bare WC(0001), ending in W, full inhibitor layer of (dimethylamino)trimethylsilane (bound by SiMe3(NMe2) → SiC4H12N* + CH3*), 0.88 nm² cell, 1.1 molecules per nm² by r2SCAN+rVV10 (remark: another form of the layer is likelier; sensitive to the site; this form may be reached only by further steps) → mean Si-W bond length to the surface 2.68 angstrom, mean N-W bond length to the surface 2.33 angstrom, mean Q_Bader of a molecule's largest adsorbed fragment -0.44 e, change in surface dipole moment per simulation cell from the uninhibited surface (positive when its positive end faces outward) 0.86 e Å